Calculated properties

Zr4Ru2N [Fd-3m], at 8 GPa | WC | calculated band-gap energy: 0.0 eV
ordered ZnS0.4Te0.6 [R3m, #160], -0.75% uniaxial strain along [1-100] | DFT (PBEsol) (remark: doubtful: the gap is so narrow that the bands may be inverted) | hole effective mass mh* harmonically averaged over directions: 0.191 m_e
SbSI [Pnma, #62], +1.5% uniaxial strain along [001] | DFT-LDA (remark: doubtful) | hole effective mass mh* harmonically averaged over directions: 0.551 m_e
Mn2Fe3 [C2/m] | LDA (VWN) | N(EF): 1.611 states/eV per atom | spin polarisation of the electronic states near the Fermi level: 55.34 % | max. atomic spin moment ms: 2.072 Bohr magnetons